* Si2(CN2)N2 [C2]: r2SCAN+rVV10 computed band gap 5.17 eV
* VW [Cmmm]: r²SCAN shear modulus 81 GPa, Young's modulus 220 GPa
* Nb48Si15P (110) [P1]: r²SCAN surface energy 2.19 J/m2
* PrSF [P4/nmm], V_{F}: a hydrogen-like model (on r2SCAN+rVV10's band mass) (remark: a hydrogen-like estimate; 4f levels left out) distance of the anion vacancy's deepest level from a band edge, by HSE06 0.03 eV, defect's donor level by HSE06, below the conduction-band bottom 0.03 eV